With HISS, we obtain for a nanosheet of Hf2TiSnS8 in C2/m (2-layer slab) a calculated band gap of 1.79 eV.

Calculations on the MgGa (001) surface in Cmcm (10.3-Å-thick slab) with r2SCAN (remark: doubtful) yield an electronic density of states near the Fermi level (within about 0.2 eV) of 0.426 states/eV per atom.

With optB88-vdW, we obtain for a nanosheet of Mo5S6Se4 in Cm (1-layer-thick film) a valence band maximum below the vacuum level of 5.94 eV.

Calculations on the Li_Cu defect in Pt2CuZn in P4/mmm (substitution level 1/8) with MACE-MPA-0 (machine-learned potential) yield a substitutional energy of -0.79 eV.

Calculations on the Rb3Li2I5 (010) surface in Immm (9.1-Å-thick slab) with HISS yield a calculated min. direct gap of 4.483 eV.

Calculations on a neutral Mo vacancy (14-fold site) in Nb3WMo4 in P4/mmm (32-atom cell, from the pure elements) with LDA (remark: doubtful: it includes the strain energy of another functional's geometry) yield an E_f of 4.12 eV.

Calculations on the CdZnO2 (010) surface in Cmc2_1 (19.0-Å-thick slab) with HSEsol yield a calculated min. direct gap of 1.091 eV.

Calculations on the C_N defect (site 1 of 4) in Sn3Ge2SiN8 in R3m (substitution level 1/32) with AM05 yield a total magnetization of the cell of 1 Bohr magnetons and a highest spin magnetic moment among all atomic sites of 0.210 Bohr magnetons.

With PBEsol, we obtain for Ni5Si2 in Cccm a K0 of 222 GPa.

With r2SCAN, we obtain for the V_Ag[0] defect (5-fold site) in La2Ag3InAl4 in P-4m2 (30-atom supercell, elemental reference states) an E_f of 0.81 eV.

Calculations on the V_La[0] defect (next to 1 As, 2 S and 3 Se) in La8AsSe4S3 in R-3m (supercell size: 32 atoms) with PBEsol yield an electronic density of states near the Fermi level (within about 0.4 eV) of 0.476 states/eV per atom.

Calculations on a neutral As vacancy (site 2 of 3) in In8P5As3 in P3m1 (48-atom cell) with HSE06 yield a calculated E_LUMO − E_HOMO of 0.000 eV and a highest spin magnetic moment among all atomic sites of 0.075 Bohr magnetons.